Simulation summary

- cubic NiCuGaAl (space group F4̄3m, No. 216): PET-OMat-S (machine-learned potential) lowest optical-branch frequency at the BZ center (negative for an imaginary mode) 132.8 cm-1
- monoclinic ordered ZnSe₀.₂Te₀.₈ (space group Cm, No. 8), +3% uniaxial deformation along [001]: LDA calculated band gap 0.7 eV
- rhombohedral Y₂Fe₁₇ (space group R3̄m, No. 166): HSE06 (remark: doubtful: it includes the strain energy of another functional's geometry) E_form 0.2 eV atom⁻¹
- tetragonal ordered Si₀.₁₂₅Ge₀.₈₇₅ (space group P4̄m2, No. 115): r²SCAN K0 76 GPa